Simulation summary

DD-RSH-CAM gives interstitial P in CuAu-ordered GaAlAs2 (P-4m2) (an ordered alloy) a shortest P–Ga bond length, q = +1 of 2.25 Å and a shortest P–Ga bond length, q = -1 of 2.27 Å.